Sb on Mo's site in free-standing monolayer 2H-MoS2; r2SCAN+rVV10 (remark: not checked against measurements); formation energy when neutral (from solid Sb and bcc Mo): 5.78 eV
gas-phase dissociative ionization e⁻ + SiMeBr2 → SiBr2⁺ + CH3 + 2 e⁻; ωB97M-V//ωB97X-D3(BJ) (remark: not checked against measurements); thermodynamic threshold (T = 0 K): 11.22 eV
gas-phase reaction Y(NHMe)3 → Y(NHMe)2 + NHMe; PBE0-D3(BJ); Y-N bond length to the leaving ligand in the reactant: 2.151 angstrom; total Wiberg-Mayer bond order to the leaving ligand: 0.93; relaxed bond force constant k<sub>relaxed</sub> for the bond that dissociates: 226 N/m; net Bader charge on the leaving group in the reactant: -0.70 e; D<sub>e</sub> (frozen fragment geometries): 369 kJ mol⁻¹
dissociation of an isolated PFBr<sub>2</sub> molecule into PFBr and Br⁻ upon capture of a free electron; CCSD(T)//ωB97X-D3(BJ) (remark: not checked against measurements); thermodynamic threshold (T = 0 K): -0.55 eV
InGaZnO<sub>4</sub> in the amorphous state, Ga atom (neighbours O at 1.83, 1.85, 1.90 and 1.90 Å; nearest metal Zn at 3.01 Å; 4.36 Å from the defect) at an O vacancy (charge +1; the missing O was bonded to 2 In, 1 Ga and 1 Zn; nearest metals In at 2.0 Å, Zn at 2.2 Å, Ga at 2.3 Å, In at 2.8 Å and Zn at 3.2 Å); HSE06 on r2SCAN geometries (remark: a learned potential made the glass; it may ionize in a larger cell; this form is never the stable one in HSE06); local s spin magnetization inside the PAW sphere: 0.007 electrons; p-electron spin moment of the atom within its PAW sphere: 0.006 electrons; d-orbital spin population in the atom's PAW sphere: 0.001 electrons
clean Co(0001), ordered monolayer of the phosphonic acid C6H7O3P (R-PO(OH)2 → RPO3* + H2, R = phenyl), molecules packed at 4.76 per nm², 2 to a cell; optB88-vdW on rev-vdW-DF2 geometries (remark: not checked against measurements; noisy by about 0.05 eV); substrate work function before coating: 5.23 eV
gas-phase dissociative electron attachment e⁻ + ZrMe → Zr + CH3⁻; PBE0-D3(BJ)//ωB97X-D3(BJ) (remark: not checked against measurements; a ground state's spin is unsure; an atom's spin-orbit lowering may be too small); thermodynamic threshold (T = 0 K): 2.82 eV
monoclinic HfO<sub>2</sub>, (N<sub>i</sub> + N<sub>i</sub>) complex, charge +1, spin 1/2, about C1 symmetry, nucleus: Hf with 7 O at 2.04 to 2.52 Å and 2 N at 2.12 to 2.64 Å, 2.12 Å from the atom with the most spin; DD-PBE0 on HSE06 geometries (remark: this charge is never the stable one; the isotropic part lacks core polarization); isotropic hyperfine coupling constant of ¹⁷⁷Hf: 40.5 MHz; axial part (A∥ − A<sub>iso</sub>)/2 of the ¹⁷⁷Hf hyperfine tensor: 3.52 MHz
a-SiO<sub>2</sub> with OH coverage of 4.1 nm⁻², O atom (in C2H4O; bonded to C, and to Si of the surface; accepting an H bond from O) of reacted MeCHO (inserted into a surface Si-O bond), surface coverage 0.69 nm⁻²; PBEsol ΔSCF on r2SCAN+rVV10 geometries (remark: its lab check passed, but had no case like this; one small patch, and a learned potential made the glass; the surface is metastable, as it has a lower form; other products may be lower); O 1s XPS binding energy referred to the vacuum level of the surface before adsorption and calibrated to a single measured peak: 538.43 eV; O 1s core-level shift with respect to the substrate line: 0.27 eV
gas-phase ion-pair formation e⁻ + AlCl(OEt) → Al(OEt)⁺ + Cl⁻ + e⁻; r2SCAN-D4//ωB97X-D3(BJ) (remark: not checked against measurements); thermodynamic threshold (T = 0 K): 8.10 eV
amorphous oxide with a metal composition of In:Ga:Zn = 4:1:1, O atom (bonded to 2 In and 2 Zn; 2.98 Å from the defect) at interstitial H (charge -1; as a hydroxyl; nearest metals Zn at 2.3 Å, In at 2.5 Å, In at 2.6 Å, In at 2.6 Å and In at 2.8 Å); LAK on r2SCAN geometries (remark: such values missed their lab check; a learned potential made the glass; it may ionize in a larger cell; metals trap two of the electrons, and in HSE06 such forms are almost never as stable as charge +1); nuclear quadrupole coupling constant C_Q of ¹⁷O: 1.86 MHz
the reaction SiCl3* → SiCl2* + Cl* on Ni-terminated δ-Ni2Si(100) (axes b < a < c); r2SCAN+rVV10//rev-vdW-DF2 (remark: the same calculation in rev-vdW-DF2 missed its lab check); forward activation barrier from the adsorbed reactant: 0.11 eV
cyclic CH(SiI<sub>3</sub>)CHCHCHCH adsorbed on the Si-terminated TiSi(210) surface (lattice parameters b < c < a); optB88-vdW//rev-vdW-DF2 (remark: the same calculation in rev-vdW-DF2 missed its lab check on binding energies); harmonic Gibbs free energy of adsorption at 10 Pa and 200 °C: -0.81 eV; harmonic Gibbs free energy of adsorption at 10 Pa and 300 °C: -0.53 eV; harmonic Gibbs free energy of adsorption at 10 Pa and 400 °C: -0.24 eV
gas-phase reaction NH3 + Si(OH)3(Si(OH)3) → SiH(OH)3 + Si(OH)3(NH2), second reactant: a molecular model of an oxygen vacancy, which is an Si-Si bond; surface modeled: silica; transition-state theory with Eckart tunneling on ωB97M-V//ωB97X-D3(BJ) (remark: not checked against measurements; another of the model's groups binds in the highest saddle, which may lie too low; one step's saddle wasn't found in DFT); log10 of the ratio of reaction rate to collision rate at 100 °C in the high-pressure limit: -16.3; log10 of the ratio of reaction rate to collision rate at 200 °C in the high-pressure limit: -14.0; log10 of the ratio of reaction rate to collision rate at 300 °C in the high-pressure limit: -12.5; log10 of the ratio of reaction rate to collision rate at 400 °C in the high-pressure limit: -11.4
pristine (010) facet of Pnma NiSi (smallest lattice constant b), S atom (in CH3S; bonded to C, and to 2 Si of the surface) of reacted MeSH (split into CH3S (on Si) and H (on Si)), surface coverage 0.89 nm⁻²; r2SCAN ΔSCF on r2SCAN+rVV10 geometries (remark: its lab check passed, but had no case like this; the thin slab distorts; the surface is metastable, as it has a lower form; other products may be lower); E<sub>B</sub>(S 2p3/2) (E<sub>F</sub> = 0, calibrated to one experimental line): 162.88 eV
bare Mo(110) vs. AlN(0001) with every outermost Al atom capped, NH<sub>2</sub>:NH<sub>3</sub> = 3:1, initial uptake of MoCl5 after the inhibitor pyridine (100 Pa; a layer with a one-molecule gap in each cell wherever it stays), precursor partial pressure 10 Pa; transition-state theory on optB88-vdW//r2SCAN+rVV10 (no better than guessing on published processes) (remark: r2SCAN+rVV10 missed its lab check on sticking probabilities; first steps on ideal surfaces, not a film's selectivity; the limits are for a further step that takes 1 s or no time; this approach missed its lab check on selectivity; uptake on AlN may be too low; uptake on Mo(110) may be too high); lower limit of log_10[R<sub>uptake</sub>(Mo(110))/R<sub>uptake</sub>(AlN)] at 550 °C: 1.0; upper end of the range of log10(rate on Mo(110) / rate on AlN) for uptake at 550 °C: 3.6